## α-FeC2O4·2H2O
HSE06 results
calculated Eg: 2.8 eV

## YTeO6N (space group Cmce)
HSE06 results
calculated Eg: 4.2 eV

## NpK2CsO5 (space group Immm)
HSE06 results
calculated Eg: 3.1 eV

## LuCmV2O8 (space group I-4m2)
HSE06 results
calculated Eg: 4.0 eV

## CaBa5Te6 (space group C2/m)
r²SCAN+rVV10 results
calculated Eg: 1.9 eV

## CsNaTlCl6 (space group Cm)
r²SCAN+rVV10 results
calculated Eg: 0.0 eV

## AuK6Cl5 (space group C2/m)
HSE06 results
calculated Eg: 4.8 eV

## NiNb2SeS4 (space group Cmcm)
HSE06 results
calculated Eg: 0.0 eV